Calculated properties

beta-silicon nitride, magnesium substituting for silicon, charge -1, Cs symmetry, local vibrational mode: the highest of 3, mostly of atoms other than the defect's Mg by HSE06 at r2SCAN's lattice => harm. freq. 1222 cm⁻¹
monoclinic ZrO2 in P21/c, N on O's site, threefold O site, charge -1, no free-carrier scattering, 1e20 defects/cm³, averaged over directions by HSE06 (partly with r2SCAN force constants) + T-matrix and Boltzmann transport (remark: the same calculation in r2SCAN missed its lab check on dopants that give free carriers; the defect's scattering is probably a little low; the host's anharmonic force constants fit less well than usual) => drop in κ_lat at T = 300 K 2.3 %, additional thermal resistivity at 300 K 2.1 m K/kW
Si(100)-p(2×2) (clean, buckled dimers), Si atom (bonded to 2 H and 2 N, and to Si of the surface) of intact adsorbed SiH2(NMe2)2, adsorbed at a surface density of 0.85 × 10¹⁴ per cm² by r2SCAN+rVV10 (remark: partly dissociated, with a bond stretched by over 18%) => r(Si-H) 1.49 angstrom, smallest bond length d(Si–N) 2.12 angstrom, longest Si-N bond distance 2.14 angstrom, d(Si–Si) to the surface 2.38 angstrom, height above the topmost non-hydrogen atom of the adsorbate-free surface 1.6 angstrom
monoclinic Pd3Bi2S2 in C2/m, no. 12, DFT structure at the r2SCAN level, a axis longest and c shortest by PBEsol + Boltzmann transport with a constant mean free path (remark: the same calculation in r2SCAN missed its lab check; so anisotropic that a polycrystal's value can lie far from the mean) => direction-averaged ordinary low-field Hall coefficient RH at 295 K (negative for electrons) 0.226 ×10⁻¹⁰ m³/C
gaseous PtCl2(CO), name: carbonyldichloroplatinum by ωB97X-D3(BJ) => center-to-ligand Pt-Cl separation 2.251 angstrom, d(Pt–C) 1.790 angstrom, angle subtended at Pt by C and Cl 97 deg, θ_Cl-Pt-Cl 165 deg
Cu(111) with 4.6 Cl per nm² on its terrace, etch step *CuCl + *Cl → CuCl2(g) (the Cu is an adatom, and takes Cl from the terrace), 0.88 nm² cell by r2SCAN+rVV10 (remark: the open-shell product is less sure) => ΔE_ZPE for the reaction to the separated products -0.02 eV
splitting of the SiF2-Si bond by OH⁻ at a (100)-type edge atom of a water-solvated ten-atom silicon cage with dangling bonds saturated by hydrogen, 3 extra explicit H2O, [etchant] = 1 M, associative pathway by B3LYP-D4/C-PCM (remark: this method missed its lab check; rough, as its top isn't a saddle) => G(top) − G(bottom) at 25 °C for the two points that set the ωB97M-V barrier 42.7 kJ mol⁻¹
ion-pair production in the gas phase (e + AlH(SH) → Al(SH)⁺ + H⁻ + e) by PBE0-D3(BJ)//ωB97X-D3(BJ) (remark: not checked against measurements) => Eth (thermochemical, 0 K) 9.68 eV